HSE06 ΔSCF on r2SCAN+rVV10 geometries predicts that a P atom (bonded to 3 H, and to Si of the surface) of intact adsorbed PH3 on adsorbate-free (100) surface of Si0.5Ge0.5 with p(2×2)-ordered tilted dimers (coverage 0.82 per nm²) (remark: not checked against measurements; one random arrangement of the alloy) has a ΔBE(P 2p3/2) vs. gas-phase PH3 (reference P bonded to 3 H) of -0.20 eV.